Computed values

1. V_Si near the interface of SiO2 on a strain-relaxed Si0.5Ge0.5(001) substrate, depth in Si0.5Ge0.5 = 4.9 Å relative to interface 2, first-shell neighbours 2×Ge, 2×Si: TASK (remark: one site in one model; shallow levels aren't counted; the defect moves or rebonds away from this site; its rebonding leaves an atom further out short of a bond) stable charge with the Fermi level at the VBM of Si0.5Ge0.5 0.00 e, stable charge with the Fermi level at the CBM of Si0.5Ge0.5 -2 e